Computed values

## Sc5Hf3N8 [R-3m]
r2SCAN meta-GGA results
density: 7.92 g/cm³
energy above competing phases: -7 meV/atom
cohesive energy: 7.00 eV/atom
states at Fermi level: 0.20 per eV per atom

## HfIrSi [Pnma]
r2SCAN meta-GGA results
net magnetic moment: 0.00 μB per atom

## HgInAsSe [R3m]
r2SCAN+rVV10 results
net magnetic moment: 0.00 μB per atom

## Ba2GdCu2CoO7 [Pmmm]
r2SCAN+U results
shear modulus: 62 GPa
Young's modulus: 159 GPa